DFT results

We ran DD-RSH-CAM on the point defect Pd_Al in luzonite Ga0.75Al0.25As (space group #215) (ordered alloy) and found that its distance from the Pd atom to its nearest neighbour, As (charge +1) is 2.40 Å, its displacement of the Pd atom from the lattice site (charge +1) is 0.25 Å, its distance from the Pd atom to its nearest neighbour, As (charge 0) is 2.40 Å, its displacement of the Pd atom from the lattice site (charge 0) is 0.28 Å, its distance from the Pd atom to its nearest neighbour, As (charge -1) is 2.43 Å and its displacement of the Pd atom from the lattice site (charge -1) is 0.17 Å.
When the point defect Pd_Al in ordered AlSb0.5As0.5 (space group #115) (ordered alloy) is calculated with r2SCAN+rVV10, the distance from the Pd atom to its nearest neighbour, As (charge +1) is 2.44 Å, the displacement of the Pd atom from the lattice site (charge +1) is 0.35 Å, the distance from the Pd atom to its nearest neighbour, As (charge 0) is 2.48 Å and the displacement of the Pd atom from the lattice site (charge 0) is 0.25 Å.
We ran HSE06 hybrid DFT on Pd on Ga's site in CuAu-ordered GaAlAs2 (space group P-4m2) (an ordered alloy) and found that its distance from the Pd atom to its nearest neighbour, As (charge +1) is 2.45 Å, its displacement of the Pd atom from the lattice site (charge +1) is 0.02 Å, its distance from the Pd atom to its nearest neighbour, As (charge 0) is 2.44 Å, its displacement of the Pd atom from the lattice site (charge 0) is 0.07 Å, its distance from the Pd atom to its nearest neighbour, As (charge -1) is 2.46 Å and its displacement of the Pd atom from the lattice site (charge -1) is 0.07 Å.